{"formula": "tetragonal As4 Cd2 Ge1 Sn1", "sg": "#121", "xc": "r2SCAN+SOC", "remark": "doubtful: it includes the strain energy of another functional's geometry", "formation energy [eV/atom]": -0.14}